Computed values

Calculations on CuNbTe2 (space group P2_1/m) with DFT-r2SCAN yield a DOS within ~0.2 eV of EF of 0.314 states/eV per atom.
With DFT-PBEsol, we obtain for Al3Si2Y2 (space group C2/m) a DOS within ~0.2 eV of EF of 0.297 states/eV per atom, a GH of 70.56 GPa, an aggregate Young's modulus Y (VRH) of 168.8 GPa, a Poisson's ratio (Hill) of 0.196, a vL (polycrystal) of 6.828 km/s and a polycrystalline shear wave velocity of 4.198 km/s.
With DFT (LDA), we obtain for Br6NbV (space group P-31m) a DOS within ~0.2 eV of EF of 0.873 states/eV per atom, a spin polarization near the Fermi level of 13.14 % and a maximum site-projected spin moment of 1.747 Bohr magnetons.
Calculations on Ru6CoIr (space group Pm-3) with DFT-PBEsol yield a DOS within ~0.2 eV of EF of 1.188 states/eV per atom, a spin polarization near the Fermi level of -11.93 % and a maximum site-projected spin moment of 1.050 Bohr magnetons.
With DFT-HSE06, we obtain for AlCoNb4W2 (space group R-3m) a DOS within ~0.2 eV of EF of 0.302 states/eV per atom, a spin polarization near the Fermi level of 7.23 % and a maximum site-projected spin moment of 1.976 Bohr magnetons.
With DFT-PBEsol, we obtain for Co6SbSi (space group P4/mmm) (-0.75% uniaxial strain parallel to [001]) a DOS within ~0.2 eV of EF of 1.423 states/eV per atom, a spin polarization near the Fermi level of -32.82 %, a maximum site-projected spin moment of 0.620 Bohr magnetons, a MAE per atom (> 0 for easy axis) of 0.017 meV per atom, a magnetocrystalline anisotropy energy per unit volume (positive values favor an easy axis) of 0.250 MJ/m³ and an orbital magnetic moment μL of the most magnetic species of 0.014 Bohr magnetons.
Calculations on AsFeTi (space group P-62m) with DFT-HSE06 yield a DOS within ~0.2 eV of EF of 0.359 states/eV per atom.
Calculations on Al5Co4Mo (space group P4/mmm) (+2.4% equibiaxial strain in (001), other strain components zero) with DFT-r2SCAN yield a DOS within ~0.2 eV of EF of 0.619 states/eV per atom, a strain energy of 18.46 meV per atom and a mean biaxial stress (tension positive) of 9.726 GPa.
Calculations on CdO (space group Fm-3m) (-4.5% uniaxial strain along [001], other dimensions held) with DFT (LDA) yield a DOS within ~0.2 eV of EF of 0.119 states/eV per atom, a strain energy of 24.52 meV per atom and a longitudinal stress in uniaxial tension (+) or compression (−) of -15.29 GPa.
Calculations on ZrTaPt8 (space group Cmmm) with DFT-HSE06 yield a DOS within ~0.2 eV of EF of 0.613 states/eV per atom.
With WC, we obtain for Cu3Pd3V2 (space group Fmmm) a DOS within ~0.2 eV of EF of 1.124 states/eV per atom, a spin polarization near the Fermi level of 91.29 % and a maximum site-projected spin moment of 2.107 Bohr magnetons.
With DFT-HSE06, we obtain for Co3Al2B2 (space group Cmmm) a DOS within ~0.2 eV of EF of 0.382 states/eV per atom.